Calculated properties

[r2SCAN] barite-type barium selenate: ΔE_f = -1.88 eV per atom [measured: formation enthalpy -1144 kJ/mol (single crystal, 298 K, solution calorimetry)]
[r2SCAN+rVV10] cesium chromium tribromide (P63/mmc, #194): ΔE_f = -1.47 eV per atom
[r2SCANh] Ca2Sn2Si3O12 (I41/acd, #142): ΔE_f = -2.77 eV per atom
[HSE06+D3] Mg2P2Se6 (R-3): ΔE_f = -0.73 eV per atom
[r2SCAN] niobium rhenium boride Nb2ReB2 (P4/mbm, #127): ΔE_f = -0.73 eV per atom
[r2SCANh] LiCuGa2Se4 (I-4): ΔE_f = -0.86 eV per atom
[r2SCAN+U] Rb2Co4O7 (C2): ΔE_f = -1.27 eV per atom
[r2SCAN] strontium chromium vanadium nitride Sr2CrVN5 (Cc, #9): ΔE_f = -1.03 eV per atom
[r2SCAN+U] calcium titanium fluoride CaTiF4 (I41/amd, #141): ΔE_f = -3.80 eV per atom
[r2SCAN+U] BeMo2O2(P2O7)2 (P-421c, #114): ΔE_f = -2.34 eV per atom
[r2SCAN+rVV10] Cs2CuIr(CN)6 (Fm-3m, #225): ΔE_f = -0.11 eV per atom
[r2SCAN] TlYb2AsTe4 (Cmm2, #35): ΔE_f = -0.97 eV per atom
[r2SCAN] Co2VO6 (P42/mnm): ΔE_f = -1.66 eV per atom
[r2SCAN+rVV10] cubic perovskite CsHgF3 (Pm-3m): ΔE_f = -2.25 eV per atom
[PBE] intermetallic CeAu4In2 (I4/mmm, #139): ΔE_f = -0.43 eV per atom
[r2SCAN+U] manganese tungsten molybdenum oxide Mn2WMoO6 (P1, #1): ΔE_f = -2.03 eV per atom
[PBE] cesium cerium fluoride Cs2CeF6 (P-3m1, #164): ΔE_f = -3.37 eV per atom
[r2SCAN] Rb5AgO2(CO3) (Pmm2): ΔE_f = -1.41 eV per atom
[HSE06+D3] Li2NbSe2Br (P63/mmc, #194): ΔE_f = -1.43 eV per atom
[r2SCAN] SrMgTiO4 (P4/nbm): ΔE_f = -3.00 eV per atom
[r2SCAN] sodium metavanadate (C2/c, #15): ΔE_f = -2.35 eV per atom [measured: NaVO3 (monoclinic, C2/c): formation enthalpy -1147 kJ/mol, or -2.378 eV/atom (298 K)]
[r2SCAN] Sr4Al6O12S (I-43m, #217): ΔE_f = -3.24 eV per atom
[r2SCAN+U+rVV10] Tl7V2O2Cl9 (Pmmm, #47): ΔE_f = -1.35 eV per atom
[r2SCAN] chromium iridium boride Cr2IrB2 (Pnnm, #58): ΔE_f = -0.35 eV per atom